Calculated properties

Calculations on SrFe3(P2O7)2(100) [P21/c, monoclinic] (outermost layer half a layer of FeO2, subsurface O) with r2SCAN+U yield a lowest empty surface level below the bottom of the conduction band of 0.87 eV and a tensile surface stress τ averaged over in-plane directions of -0.6 N/m.

With r²SCAN, we obtain for Li4Sr3Si2N6(001) [C2/m, monoclinic] (outermost layer half a layer of Sr, subsurface 2 Li) a lowest empty surface level below the bottom of the conduction band of 1.67 eV and a tensile surface stress τ averaged over in-plane directions of 1.5 N/m.

Calculations on Ca3VN3(110) [Cmcm, orthorhombic] (outermost layer Ca, subsurface N and Ca) with r²SCAN yield a lowest empty surface level below the bottom of the conduction band of 0.34 eV and a tensile surface stress τ averaged over in-plane directions of -1.7 N/m.

With r2SCAN+U, we obtain for ZrTiF6(01-12) [R-3m, rhombohedral] (outermost layer F, subsurface ZrTiF4) a lowest empty surface level below the bottom of the conduction band of 0.30 eV and a tensile surface stress τ averaged over in-plane directions of 0.4 N/m.

Calculations on LaCrSe3(100) [Pnma, orthorhombic] (outermost layer Se, subsurface La) with r²SCAN yield a lowest empty surface level below the bottom of the conduction band of 0.14 eV and a tensile surface stress τ averaged over in-plane directions of 0.8 N/m.

Calculations on Sr2Bi2O2Se3(001) [C2/m, monoclinic] (outermost layer half a layer of Se, subsurface Bi) with r²SCAN yield a lowest empty surface level below the bottom of the conduction band of 0.14 eV and a tensile surface stress τ averaged over in-plane directions of 0.4 N/m.

With r²SCAN, we obtain for YCuOSe(001) [P4/nmm, tetragonal] (outermost layer half a layer of Cu, subsurface Se) a lowest empty surface level below the bottom of the conduction band of 0.67 eV and a tensile surface stress τ averaged over in-plane directions of -1.6 N/m.

With r²SCAN, we obtain for the (101) surface of Ca2Ge [Pnma] (ending in CaGe over Ca) a lowest empty surface level below the bottom of the conduction band of 0.18 eV and a tensile surface stress τ averaged over in-plane directions of 0.0 N/m.